Calculated properties

formula & space group & system & method & work of adhesion to Pt(111) from a machine-learning potential (structure relaxed with the potential, not with DFT) [J m-2] & MLIP wetting ratio with Pt(111) (MLIP-relaxed structure, no DFT relaxation) & interfacial energy γ_int against Pt(111) computed and optimized with a machine learning interatomic potential without DFT optimization [J m-2] \\
\hline
Mn1 O3 Zn2 & No. 26 & partner: Pt(111), face: (1 0 0) & a learned potential, on a structure that it relaxed and DFT didn't & 1.80 & 0.41 & 2.62 \\